Simulation summary

According to harmonic transition-state theory on rev-vdW-DF2, the elementary step MoF₅* + Zn* → MoF₄* + ZnF* on Mo(110) (remark: this method missed its lab check on barriers; only an estimate, as no saddle converged) has a log10(k_f/s⁻¹) at 200 °C, per site at unit coverages of 8.6, a log10(k_f/s⁻¹) at 300 °C, per site at unit coverages of 9.3, a log10(k_f/s⁻¹) at 400 °C, per site at unit coverages of 9.8 and a log10 of the reverse rate constant in s⁻¹ at 300 °C, per site at unit coverages of 6.2.
At the LAK on r2SCAN geometries level, a Ga atom (bonded to 4 O; 3.92 Å from the defect) at an O vacancy holding one H (charge +1; as H on metal; the missing O was bonded to 2 In and 1 Zn; nearest metals Zn at 1.8 Å, In at 2.1 Å, In at 2.1 Å, Ga at 3.3 Å and Zn at 3.5 Å) in amorphous InGaZnO₄ quenched at 3 K/ps (remark: such values missed their lab check; a learned potential made the glass) shows a ⁷¹Ga C_Q of -13.4 MHz.
At the harmonic transition-state theory on RPBE//rev-vdW-DF2 level, the reaction Ir(EtCp)(cod)* → Ir(cod)* + (EtCp)* on Ir(111) (cod: 1,5-cyclooctadiene) (remark: the saddle is mainly another motion than the bond's breaking; the reactant is unbound in this method, so this means little) shows a log10 of the forward rate constant in s⁻¹ at 200 °C of -0.3, a log10 of the forward rate constant in s⁻¹ at 300 °C of 2.1 and a log10 of the forward rate constant in s⁻¹ at 400 °C of 3.8.
At the optB88-vdW//rev-vdW-DF2 level, Ta(CH₃CH(CH₂)CH₃)F₄(ad) → TaF₄(ad) + CH₃CH(CH₂)CH₃(ad) on Al₃Ta(110) (Al-terminated) (remark: this method puts whole depositions too far uphill) shows a reaction energy with each species adsorbed separately of -0.15 eV.
At the r2SCAN+rVV10//rev-vdW-DF2 level, SiCl₃OH adsorbed on the Si-terminated (112) surface of tetragonal WSi₂ (remark: the same calculation in rev-vdW-DF2 missed its lab check on binding energies) shows a G_ads (harmonic), 10 Pa, 200 °C of 0.69 eV, a G_ads (harmonic), 10 Pa, 300 °C of 0.94 eV and a G_ads (harmonic), 10 Pa, 400 °C of 1.19 eV.
At the RPBE//rev-vdW-DF2 level, CH₃CHCH(a) → CH₂CHCH(a) + H(a) on CoAl(110)-Al/Co (remark: not checked against measurements) shows a reaction energy with each species adsorbed separately of 0.12 eV.
At the HSE06 level, interstitial Cl in 3C-SiC (F-43m) (charge +1) (remark: from a small supercell, whose images affect the defect strongly) shows a d(Cl–C) to the closest C atom of 1.65 angstrom, a k_stretch(Cl–C) for the nearest C of 27.4 eV/Å², a d(Cl–Si) to the closest Si atom of 1.93 angstrom, a k_stretch(Cl–Si) for the nearest Si of 25.6 eV/Å², a Cl–C distance to the 2nd nearest C atom of 2.21 angstrom and a k_stretch(Cl–C) for the 2nd closest C atom to Cl of 7.5 eV/Å².
According to LAK on r2SCAN geometries, a Zn atom (bonded to 4 O; 2.58 Å from the defect) at interstitial H (charge -1; as a hydroxyl; nearest metals Zn at 2.4 Å, Zn at 2.4 Å, Zn at 2.6 Å, Zn at 2.6 Å and Zn at 2.7 Å) in amorphous Ga-Zn mixed oxide with a molar Ga-to-Zn ratio of 1:5 (remark: such values missed their lab check; a learned potential made the glass; metals trap two of the electrons, and in HSE06 such forms are almost never as stable as charge +1; includes a lasting rearrangement of the glass) has a ⁶⁷Zn quadrupolar coupling constant C_Q of 23.7 MHz.
At the ωB97X-D3(BJ) level, gaseous SOF⁺ (singlet, cation of: fluorooxosulfur) shows a zero-point energy correction of 0.182 eV.
According to rev-vdW-DF2, dissociation of adsorbed CH₃CCH₂ into CH₃CCH* and H* on Al-terminated Al₃Ti(110) has a length of the breaking C-H bond in the transition state of 1.64 angstrom, a ν‡ (magnitude of the imaginary frequency, fixed slab) of 701 cm⁻¹, a transition-state net Bader charge of the adsorbate of -2.09 e and a zero-point energy correction to the forward activation energy of -0.17 eV.
At the r2SCAN+rVV10 level, adsorption structure of SiCl₄ on bare, non-hydroxylated m-HfO₂(1̄11) (non-dissociative adsorption, θ = 0.76 nm⁻²) (remark: not checked against measurements; at best metastable, as a reacted form is lower in r2SCAN+rVV10) shows an adsorption energy, defined as E(adsorbate/surface) − E(surface) − E(free adsorbate) of -1.80 eV.
At the scalar-relativistic LDA level, a free pair of neutral gold and bismuth atoms (ΔE = E_pair − ΣE_atom, lowest electronic state identified) (remark: not checked against measurements) shows an interaction potential at an internuclear distance of 0.45 Å of 8416.0 eV, an interaction potential at an internuclear distance of 0.5 Å of 5880.4 eV, an interaction potential at an internuclear distance of 0.6 Å of 3125.7 eV, an interaction potential at an internuclear distance of 0.7 Å of 1782.9 eV, an interaction potential at an internuclear distance of 0.8 Å of 1055.4 eV and an interaction potential at an internuclear distance of 0.9 Å of 645.6 eV.